Simulation summary

PBEsol at r2SCAN's lattice gives P on Te's site in zinc-blende CdTe (F-43m) (charge -1, Td symmetry) an average P–Cd bond length (4 bonds of the defect P, 64-site supercell, single k-point) of 2.517 angstrom.